First-principles data

Within HSE, MgInNpCl6 (P-31c) is found to have a calculated band gap of 3.8 eV.